Computed values

- saddle point for the gas-phase MoOCl3 + N2H4 → MoO(NH2NH)Cl2 + HCl protonolysis reaction, reaction path with spin multiplicity 2: ωB97X-D3(BJ) distance between the Mo and Cl atoms of the bond being broken 3.87 Å, MBO(Mo–Cl) for the breaking bond 0.04, distance between the H and N atoms of the bond being broken 1.16 Å, MBO(H–N) for the breaking bond 0.59, Mo-N distance (forming bond) 2.09 Å, forming-bond Mo-N Mayer BO 1.21
- SiH3I(ads) → SiH3(ads) + I(ads) on NiSi(010) (Ni/Si termination, b < a < c): optB88-vdW//rev-vdW-DF2 (remark: not checked against measurements; a pose with a barely broken bond is lower) ΔE_rxn (species adsorbed separately) -0.68 eV
- amorphous Si3N4 surface terminated with 4.3 NH2 and 4.3 NH groups per nm², band of the antisymmetric N-H stretch of NH2 bonded to Si (the higher in wavenumber of 2 such; one mode per cell) at the reacting site after the step N-H* + SiMe3(NMe2) → N-SiMe3* + HNMe2, supercell cross-section 1.2 nm²: PBEsol (remark: not checked against measurements; one small patch, and a learned potential made the glass; the product may have lower forms) infrared intensity per cell for polarization perpendicular to the surface 4.0 km/mol
- zinc-blende gallium phosphide, N dopant on a P site adjacent to a Si dopant on a Ga site, charge 0, spin 1/2, about Cs symmetry, nucleus: Ga with 1 N at 2.14 Å and 3 P at 2.39 to 2.40 Å, 3.32 Å from the atom with the most spin, mean of 2 alike: r²SCAN on HSE06 geometries (remark: probably depends on the cell's size; the isotropic part lacks core polarization; in a test radical the isotropic part was over 25% off the all-electron value) isotropic hf interaction constant a of ⁶⁹Ga 520 MHz, b(⁶⁹Ga) (axial hf term, A∥ = a + 2b) 9.34 MHz
- rutile TiO2, clean (110) surface, ordered monolayer of the thiol C7H8S (R-SH → RS* + H*, R = benzyl, H* on a surface anion), surface density 5.23 molecules per nm², 2 in each cell: rev-vdW-DF2 (remark: this kind of calculation missed its lab check; sensitive to the slab's thickness; not every molecule is bonded to the surface; protons moved, so the layer isn't quite the equation's product) ML thickness (top atom of uncoated substrate to top atom of film, leaving out H) 7.2 Å
- gallium zinc oxide (amorphous, 1 Ga per 5 Zn), O atom (bonded to 1 Ga and 2 Zn at 1.88 to 1.95 Å), undefected host, quenched structure no. 5: r²SCAN with semicore states (remark: such values missed their lab check; a learned potential made the glass) ¹⁷O quadrupole coupling constant (C_Q) 4.63 MHz
- gas-phase reaction CoCp2 + SiCl(OSiH3)3 → CoCpCl + Si(OSiH3)3(cyclo[CHCHCHCHCH]), second reactant: a molecular model of a chloride; surface modeled: silica: ωB97M-V//ωB97X-D3(BJ) (remark: not checked against measurements) enthalpy change from reactants to products at 298 K 60.4 kJ/mol, Gibbs free energy of reaction at 100 °C and 1 bar 55.7 kJ/mol, Gibbs free energy of reaction at 200 °C and 1 bar 54.1 kJ/mol, Gibbs free energy of reaction at 300 °C and 1 bar 52.5 kJ/mol, Gibbs free energy of reaction at 400 °C and 1 bar 50.9 kJ/mol
- ligand-exchange pathway from SnH2Cl2 + AlH3 to SnH3Cl + AlH2Cl in the gas phase: transition-state theory with Eckart tunneling on r²SCAN-D4//ωB97X-D3(BJ) (remark: not checked against measurements; part of the path wasn't followed, so the barrier may be higher; overstated, as the saddle lies below the reactants) log₁₀ of the rate coefficient in cm³ molecule⁻¹ s⁻¹ at 100 °C in the high-pressure limit -9.4, log₁₀ of the rate coefficient in cm³ molecule⁻¹ s⁻¹ at 200 °C in the high-pressure limit -9.3, log₁₀ of the rate coefficient in cm³ molecule⁻¹ s⁻¹ at 300 °C in the high-pressure limit -9.3, log₁₀ of the rate coefficient in cm³ molecule⁻¹ s⁻¹ at 400 °C in the high-pressure limit -9.4